Simulation summary

P_N–F_i in wurtzite gallium mononitride (#186) (charge +3, C1 symmetry, local vibrational mode: the 4th highest of 5, mainly a stretch of Ga-F, in a phonon gap) was studied in DFT-r2SCAN (remark: its lab check passed, but had no case like this; the structure may be metastable in r2SCAN), where its isotopic shift in harmonic frequency on replacing ¹⁴N with ¹⁵N at a site 1.71 Å from the defect's P equals -2.5 cm-1.